First-principles data

| formula | case | theory | effective coordination number (ECN) of Sm | d_mean(Sm), bond length [angstrom] | effective coordination number (ECN) of Hf | d_mean(Hf), bond length [angstrom] | effective coordination number (ECN) of O | d_mean(O), bond length [angstrom] |
|---|---|---|---|---|---|---|---|---|
| monoclinic P21/c HfO₂ with 18.8% cation-site Sm doping and 4.69% of O sites vacant for charge compensation | fully relaxed, single Hf₂₆Sm₆O₆₁ SQS | r²SCAN+rVV10 | 6.6 | 2.332 | 6.4 | 2.119 | 3.3 | 2.142 |